Calculated properties

At the r²SCAN level, a Zn atom (bonded to 4 O; 3.40 Å from the defect) at interstitial H (charge -1; as H on metal; nearest metals Zn at 1.7 Å, Ga at 1.8 Å, Zn at 2.2 Å, Zn at 3.0 Å and Zn at 3.1 Å) in amorphous gallium zinc oxide with an atomic Ga:Zn ratio of 1:5 (remark: such values missed their lab check; a learned potential made the glass; usually not the lowest form at this charge) shows a C_Q (e²qQ/h) of ⁶⁷Zn of 27.1 MHz and an asymmetry ηQ of the quadrupole coupling tensor of 0.16.